tetragonal lanthanum oxide fluoride
functional: r2SCAN
mean Bader charge (La): 2.20 e
mean Bader charge (O): -1.36 e
mean Bader charge (F): -0.84 e